Calculated properties

With DFT (PBEsol), we obtain for As4BGa2In(0 1 0) (space group Cm, No. 8) (9.8 Å film) an electron affinity of 4.34 eV.